Calculated properties

* subsurface interstitial F under the Si-terminated IrSi(011) surface, axes b < a < c, the most weakly bound atom of an adsorbed layer of 5.1 F atoms/nm² (4 per cell), with the others left on the surface, most stable site up to 2.15 Å deep: RPBE on rescaled rev-vdW-DF2 geometries (remark: the same calculation in rev-vdW-DF2 missed its lab check on pure metals; a host atom moved far off its site) energy with respect to surface-adsorbed F 3.94 eV
* elemental silicon-I, substitutional B impurity adjacent to a substitutional S impurity, lowest-energy configuration for each charge state: HSE06 charge-state +1 relaxation volume, Fermi level pinned to the valence band edge -11.6 Å^3, relaxation volume in charge state +1 with the Fermi level at the conduction band minimum -14.4 Å^3, biaxial strain coefficient of the formation energy ((001) plane, tensile strain positive) in charge state +1, Fermi energy at the valence-band maximum 89 meV/%, rate of change of the formation energy with uniaxial-stress tensile strain along [110], q = +1, Fermi energy at the valence band edge, lowest value over orientations 2 meV/%, formation energy change per unit tensile strain under [110] uniaxial stress, highest value over orientations, q = +1, EF at the valence band maximum 81 meV/%
* Al₃Zr (zirconium trialuminide) in I4/mmm, no. 139, free-standing [100] nanowire (d = 0.47 nm), D0₂₃ structure, 4 atoms per repeat unit, composition Al₃Zr: PBEsol on rescaled r2SCAN geometries (remark: this method missed its lab check on elements' work functions) WF 3.82 eV
* β-Si3N4(0001) with 6.0 NH2 and 6.0 NH per nm², band of the wag of NH2 bonded to Hf and Si (mixed with the twist of NH2 bonded to Hf and Si; the highest in wavenumber of 3 such; one mode per cell) at the reacting site before the step N-H* + N-HfCl3* → (N)2HfCl2* + HCl (earlier: HfCl4 binds at N-H and loses Cl as HCl), 1.5 nm² cell: rev-vdW-DF2 (remark: such values missed their lab check in r2SCAN+rVV10) harmonic vibrational wavenumber ν̃ 924 cm-1